Simulation summary

sphalerite ZnTe | r²SCAN+rVV10 | net magnetic moment μ: 0.00 μB/atom
Heusler AlAu2Sc | r2SCAN | net magnetic moment μ: 0.00 μB/atom
perovskite NiLiH3 | r2SCAN (remark: the magnetic order is undecided) | net magnetic moment μ: 0.00 μB/atom
PtCaSi [P213, #198] | r2SCAN | net magnetic moment μ: 0.00 μB/atom